Computed values

We ran ωB97X-D3(BJ) on gaseous CoF(NH2)⁻ (triplet, anion of: amidofluorocobalt) and found that its E_ZPE is 0.682 eV, its smallest harmonic wavenumber is 147 cm-1 and its max. harmonic vib. freq. is 3566 cm-1.

We ran ωB97X-D3(BJ) on gaseous Mo(NtBu)2(NH2)⁺ (singlet, cation of: amidobis(tert-butylimido)molybdenum) and found that its E_ZPE is 7.678 eV.